Calculated properties

| Crystal | System | Theory | Result |
|---|---|---|---|
| [Cu(C2H4NO2)3]- (solvent: water) | distorted square pyramidal, doublet, ligand bound by 3 amine N and 2 carboxyl O; ligand, in any protonation state: glycinate | B3LYP-D4/C-PCM with no outer waters | bond length r(N-H) at the H bearing the most positive charge 1.022 Å; vibrational zero-point energy 553.3 kJ mol⁻¹; Cu coordination number 5 |
| aqueous [Ag(C2H3N3)2]⁺ ion | linear, singlet, ligand bound by 2 ring N, protonated at ring N ×2; ligand, in any protonation state: 1,2,4-triazole | B3LYP-D4/C-PCM with no outer waters | bond length r(N-H) at the H bearing the most positive charge 1.021 Å; vibrational zero-point energy 324.5 kJ mol⁻¹; Ag coordination number 2 |